First-principles data

Formula  Symmetry  System  Theory  Remark  Result
W2RuPt (100)  I4/mmm  t_film = 3.9 Å  HSE06 hybrid DFT  doubtful: it includes the strain energy of another functional's geometry  γ_surf 3.26 J/m^2
Au5Ag  -  film with its surfaces parallel to the (10-10) planes, film thickness ca. 9 Å, Miller–Bravais indices {11-20} in the underlying hexagonal lattice  GGA-PBEsol  -  electron work function 5.11 eV
Co3PdNi4  Pm  -  HSE06 hybrid DFT  doubtful: the cells may be in different spin or electronic states, so their differences needn't come from the stated change  N(E) within ~0.4 eV of E_F 0.293 states/eV per atom; spin polarisation of the electronic states near the Fermi level -28.47 %; highest spin moment of any atom 2.123 Bohr magnetons
Ba4Pd5Rh3Cd4  Cm  -  r2SCAN meta-GGA  -  N(E) within ~0.4 eV of E_F 0.546 states/eV per atom; energy of mixing ΔE_mix (reference states: BaPd2Cd and BaRh2Cd, both in space group Pmmn) 28.76 meV per atom
InNbO4  P2/c  Li substituting for In, 1 in 8  HSE06 hybrid DFT  -  cell length a 4.826 angstrom; b 5.832 angstrom; cell length c 5.168 angstrom; average bond length at the dopant site (6 nearest neighbors) 2.211 angstrom; change in cell volume per atom 0.895 %
BaPtAl6  P4/mmm  neutral native Al interstitial, supercell size: 32 atoms  r2SCAN meta-GGA  -  maximum host-atom displacement Δr_max 0.125 angstrom
Ti5GaSb2  I4/mcm  neutral Ga-on-Ti antisite (6-fold site), 32-atom cell  GGA-PBEsol  -  N(E) within ~0.4 eV of E_F 0.876 states/eV per atom
SnTiS2Te2  Imm2  -  HSE06 hybrid DFT  doubtful: it includes the strain energy of another functional's geometry  formation energy -0.65 eV/atom
Ta3Ge2  P4/mbm  (100) surface, 6.8 Å film  HSE06 hybrid DFT  doubtful: it includes the strain energy of another functional's geometry  γ_surf 2.34 J/m^2
BaPd2Bi3  R-3m  neutral missing Pd atom (next to 6 Bi), supercell size: 24 atoms  HISS  -  N(E) within ~0.4 eV of E_F 0.295 states/eV per atom
ordered Hg0.5Zn0.5Se  Pna21  -  BLYP+D3  doubtful: the gap is so narrow that the bands may be inverted  electron band mass 0.02 m₀
GaAlS2Se (010)  Cm  t_film = 7.5 Å  r2SCAN meta-GGA  -  valence band maximum below the vacuum level 6.27 eV